{"compound": "ordered Hf0.25Zr0.75Si2", "space_group": "Cm", "method": "rSCAN", "remark": "doubtful: it includes the strain energy of another functional's geometry", "ΔE_mix vs. Cmcm HfSi2 and Cmcm ZrSi2 [meV atom⁻¹]": -0.031}